First-principles data

According to rev-vdW-DF2, As at the Te position (As_Te) (site 3 of 3) in ordered W0.5Mo0.5S1.25Te0.75 (#156) (1 of 9 replaced) has an energy of substitution of 0.40 eV.

According to r2SCAN meta-GGA, Cr substituting for Rh in NaRhSe2 (R-3m) (1 in 7) has a total spin magnetic moment of the cell of 3 μB and a largest atomic spin magnetic moment of 3.110 μB.

According to DFT (PBEsol), AgMg2Ni (#225) has a softest optical mode frequency at q = 0 (negative if unstable) of 105.6 cm^-1.

At the PET-OMAD-S (machine-learned potential) level, Ta3WRu2 (Imma) shows an average volume per atom of 15.8 Å^3/atom.

According to MS1, the GePtSr (001) surface (#198) (thickness t = 13.2 Å) (remark: doubtful: it includes the strain energy of another functional's geometry) has a surface energy σ of 1.10 J/m^2.

According to PET-OMAD-S (machine-learned potential), AsAuSr (#109) has an average volume per atom of 24.4 Å^3/atom.

At the PET-MAD-S 1.6 (machine-learned potential) level, α-P2Zn3 shows an E_form of -0.29 eV per atom. Experimentally, it has a formation enthalpy of -39.5 kcal/mol (tetragonal, 298 K, from red phosphorus).

According to r2SCAN+D3(BJ), Si at the In position (Si_In) in Bi2Te3-type In2Te3 (1 of 14 replaced) has a density of states N(E) averaged over approximately EF ± 0.4 eV of 0.314 states/eV per atom.

At the r2SCAN meta-GGA level, CuGaLa (#157) shows a lattice parameter a of 7.181 Å and a cell parameter along the c axis of 4.187 Å.

At the DFT-LDA level, Al substituting for Ge (site 2 of 3) in TiGe3O8 (Pmmm) (1 in 9) (remark: doubtful: it includes the strain energy of another functional's geometry) shows an energy of substitution of -2.02 eV.

According to r2SCAN meta-GGA, the Mn2O6Pb (11-20) surface (#162) (thickness t = 9.8 Å) (remark: not the ground state) has an ionization energy of 6.65 eV.

According to r2SCAN meta-GGA, the Pt7V (100) surface (#139) (thickness t = 3.9 Å) has an electron work function of 5.61 eV.

According to HISS, S4Se4Sn3W (#160) has a density of states N(E) averaged over approximately EF ± 0.4 eV of 0.322 states/eV per atom.

At the TM level, Tl substituting for In in Mn2InTaO6 (R3) (1 in 4) shows a total spin magnetic moment of the cell of 0.001 μB and a largest atomic spin magnetic moment of 4.404 μB.

At the DFT (PBEsol) level, the Sc2Se3 (010) surface (#11) (thickness t = 13.3 Å) shows a surface energy σ of 0.76 J/m^2.

According to HSE12, the Cd3S2Se (010) surface (#43) (thickness t = 6.3 Å) has an ionization energy of 6.58 eV.

At the r2SCAN meta-GGA level, the (110) surface of YB6 (Pm-3m) (5.8 Å film) shows a surface energy σ of 2.88 J/m^2.

According to TM, N5OY8 (#65) has a density of states N(E) averaged over approximately EF ± 0.4 eV of 0.406 states/eV per atom.

According to r2SCAN meta-GGA, Sc at the Ca position (Sc_Ca) in Ca2Pd2Si (#43) (1 of 12 replaced) has a density of states N(E) averaged over approximately EF ± 0.4 eV of 0.447 states/eV per atom.

At the r2SCAN meta-GGA level, MgPd4Sc2Sn (#166) shows a lattice parameter a of 4.583 Å and a cell parameter along the c axis of 22.62 Å.

At the PBEsol+DMFT level, Sn substituting for Al (next to 6 Al and 6 Cu) in Ni3Cu3Al2 (P3m1) (25% Sn) shows a maximum PM-phase persistent d-shell moment of 0.397 μB and a largest equal-time local magnetic moment of any d shell of 1.037 μB.

According to LAK, O6Pt2Sr (#162) has a density of states N(E) averaged over approximately EF ± 0.4 eV of 0.742 states/eV per atom.

According to HISS, a nanosheet of BGaNP has a calculated largest eigenvalue gap in the neighborhood of the Fermi level of 2.606 eV and a calculated energy gap between occupied and unoccupied states of 2.606 eV.

At the MEAM (force field) level, NiPd3 (#139) shows a C44 of 77.13 GPa, a Poisson's ratio νH in the Hill approximation of 0.372, a longitudinal wave velocity of the polycrystalline aggregate of 4.835 km s⁻¹, a S-wave velocity of the polycrystalline material of 2.185 km s⁻¹ and a Debye temperature ΘD from the average sound velocity of 304.4 K.